{"formula": "Mg2ZnO3", "sg": "#11", "xc": "SevenNet-l3i5 (machine-learned potential)", "E_form [eV per atom]": -2.2}